Simulation summary

cubic GaP(110) on tetragonal Sr₂TiO₄(001), fit 2 by r2SCAN+rVV10 → work of separation 0.690 J/m^2, shortest interatomic distance across the interface 1.86 angstrom, interface dipole barrier 2.32 eV
orthorhombic V₂MoO₈(010) on TiO₂(110) [P4₂/mnm] by r2SCAN+rVV10 → work of separation 0.952 J/m^2, shortest interatomic distance across the interface 1.78 angstrom, interface dipole barrier 0.824 eV
cubic Ta(100) on monoclinic Lu₂Si₂O₇(110) by r2SCAN+rVV10 (remark: this method failed a lab check: work of separation) → work of separation 1.83 J/m^2
tetragonal PrOCl(001) on tetragonal BaTiO₃(100) by r2SCAN+rVV10 → work of separation 0.664 J/m^2, shortest interatomic distance across the interface 2.63 angstrom, interface dipole barrier -0.861 eV
tetragonal BiOBr(001)/cubic BeTe(110), fit 2 by r2SCAN+rVV10 with HSE06 band edges → band offset VBM(BiOBr) − VBM(BeTe) -2.35 eV, band offset CBM(BiOBr) − CBM(BeTe) -1.94 eV
tetragonal intermetallic LaGa₂Al₂(114) slab (space group I4/mmm, no. 139) by DFT-r2SCAN → surface energy per unit area 0.89 J/m^2
P4/nmm TaMoN(001) on Fm-3m TiN(100) by r2SCAN+rVV10 → work of separation 3.33 J/m^2, shortest interatomic distance across the interface 2.13 angstrom, ΔΦ (TaMoN relative to TiN) -0.151 eV
TaC(100)/1L ZrSe₃ junction by r2SCAN+rVV10 (remark: the sheet didn't stay whole) → rigid work of separation 1.40 J/m^2, interface distance d 2.88 angstrom, contact work function 3.63 eV, sheet-induced vacuum level shift 1.35 eV
cubic ZnSe(110) on orthorhombic LaGaO₃(100) by r2SCAN+rVV10 → work of separation 1.26 J/m^2, shortest interatomic distance across the interface 1.99 angstrom, interface dipole barrier 1.33 eV
F-43m GaAs(110) on I4/mmm Ba2ZnN2(101), fit 3 by r2SCAN+rVV10 → work of separation 0.450 J/m^2, shortest interatomic distance across the interface 3.48 angstrom, interface dipole barrier 2.54 eV
cubic SrS(100)/monoclinic ZrS₃(001) by r2SCAN+rVV10 with HSE06 band edges → band offset VBM(SrS) − VBM(ZrS₃) 1.10 eV, band offset CBM(SrS) − CBM(ZrS₃) 2.55 eV
cubic Rb₂PtCl₆(111)/hexagonal MoSe₂(0001) by r2SCAN+rVV10 with HSE06 band edges → band offset VBM(Rb₂PtCl₆) − VBM(MoSe₂) -2.03 eV, band offset CBM(Rb₂PtCl₆) − CBM(MoSe₂) -0.419 eV
MoTeS/PbI₂ vdW heterojunction by r2SCAN+rVV10 with HSE06 band edges → band offset CBM(MoTeS) − CBM(PbI₂) -0.476 eV
Ni(111)/SrO(001) (rock salt structure) stack by r2SCAN+rVV10 → interface spacing 2.49 angstrom
Nb₃Al/ZrO₂ stack by DFT-r2SCAN (remark: a learned potential made the glass; this method failed a lab check: effective work function on HfO₂) → Φm,eff 3.77 eV
In0.3125Ga0.6875As0.25Sb0.75/In0.0625Ga0.9375As0.0625Sb0.9375 on GaSb(001) by HSE06 + spin-orbit coupling → band offset CBM(In₀.₀₆₂₅Ga₀.₉₃₇₅As₀.₀₆₂₅Sb₀.₉₃₇₅) − CBM(In₀.₃₁₂₅Ga₀.₆₈₇₅As₀.₂₅Sb₀.₇₅) 0.197 eV, band offset VBM(In₀.₃₁₂₅Ga₀.₆₈₇₅As₀.₂₅Sb₀.₇₅) − VBM(In₀.₀₆₂₅Ga₀.₉₃₇₅As₀.₀₆₂₅Sb₀.₉₃₇₅) -0.0598 eV, calculated bandgap of In₀.₃₁₂₅Ga₀.₆₈₇₅As₀.₂₅Sb₀.₇₅ 0.313 eV, calculated bandgap of In₀.₀₆₂₅Ga₀.₉₃₇₅As₀.₀₆₂₅Sb₀.₉₃₇₅ 0.451 eV
Fd-3m SrPd2(111) on Pn-3m SiC2N4(111) by r2SCAN+rVV10 → shortest interatomic distance across the interface 2.43 angstrom
cubic RbF(100) on rhombohedral NaLuS₂(10-14) by r2SCAN+rVV10 → work of separation 0.750 J/m^2, shortest interatomic distance across the interface 2.19 angstrom, interface dipole barrier -3.16 eV
hexagonal PdTe(0001)/tetragonal Ba₂OTe(001) by r2SCAN+rVV10 with HSE06 band edges (remark: this method failed a lab check: a barrier's change between two metals on one substrate) → φBn 0.983 eV, φBp 1.43 eV
orthorhombic HfTe₅(010)/cubic Ge(111) by r2SCAN+rVV10 with HSE06 band edges (remark: this method failed a lab check: a barrier's change between two metals on one substrate) → φBn 0.716 eV, φBp -0.0455 eV
Aea2 Si2CN4(100) on Fm-3m PbSe(110) by r2SCAN+rVV10 → work of separation 0.585 J/m^2, shortest interatomic distance across the interface 2.29 angstrom, interface dipole barrier 1.14 eV
interface of In₀.₈₇₅Al₀.₁₂₅As₀.₁₈₇₅P₀.₇₅Sb₀.₀₆₂₅ with InAs, coherently strained to (001)-oriented InAs by HSE06 + spin-orbit coupling → band offset CBM(InAs) − CBM(In₀.₈₇₅Al₀.₁₂₅As₀.₁₈₇₅P₀.₇₅Sb₀.₀₆₂₅) -0.475 eV, band offset VBM(In₀.₈₇₅Al₀.₁₂₅As₀.₁₈₇₅P₀.₇₅Sb₀.₀₆₂₅) − VBM(InAs) -0.113 eV, calculated bandgap of In₀.₈₇₅Al₀.₁₂₅As₀.₁₈₇₅P₀.₇₅Sb₀.₀₆₂₅ 0.888 eV, calculated bandgap of InAs 0.300 eV
rhombohedral MoS₂(0001)/monoclinic BaBiO₃(20-1) by r2SCAN+rVV10 with HSE06 band edges → band offset VBM(MoS₂) − VBM(BaBiO₃) -0.629 eV, band offset CBM(MoS₂) − CBM(BaBiO₃) 0.194 eV
C2/c GdNbO4(010) on I4/mmm CaO2(001), fit 2 by r2SCAN+rVV10 with HSE06 band edges (remark: 4f levels left out) → band offset VBM(GdNbO₄) − VBM(CaO₂) -1.78 eV, band offset CBM(GdNbO₄) − CBM(CaO₂) -1.71 eV
cubic Pb(100) on orthorhombic NaMgF₃(101) by r2SCAN+rVV10 (remark: this method failed a lab check: work of separation) → work of separation 0.313 J/m^2
orthorhombic ZrSi₂(001)/rhombohedral ZnPtF₆(01-12) by r2SCAN+rVV10 with HSE06 band edges (remark: this method failed a lab check: a barrier's change between two metals on one substrate) → φBn 1.67 eV, φBp 2.60 eV
Fm-3m LaTe(100) on P63mc CdS(10-10) by r2SCAN+rVV10 → shortest interatomic distance across the interface 2.90 angstrom, interface dipole barrier -1.53 eV
tetragonal strontium bismuth oxide Sr₄Bi₂O (space group I4mm, no. 107) by HSE06 with spin-orbit coupling where it matters, averaged at 300 K, over all directions → ⟨mh*⟩ (HSE06) 0.26 m_e
monoclinic MoO₂(10-1) on rhombohedral Bi₂Te₂Se(0001) by r2SCAN+rVV10 (remark: this method failed a lab check: work of separation) → work of separation 0.232 J/m^2
cubic TiRe(100) on cubic TaC(100) by r2SCAN+rVV10 → work of separation 6.75 J/m^2, shortest interatomic distance across the interface 2.03 angstrom, ΔΦ (TiRe relative to TaC) 0.636 eV
monolayer PdSe2 on NbSe2 by r2SCAN+rVV10 → rigid work of separation 0.306 J/m^2, interface distance d 3.10 angstrom, contact work function 5.79 eV, sheet-induced vacuum level shift -0.351 eV
rhombohedral KPrO₂(10-14) on orthorhombic Si₂CN₄(100) by r2SCAN+rVV10 → work of separation 1.34 J/m^2, shortest interatomic distance across the interface 1.62 angstrom, interface dipole barrier -2.81 eV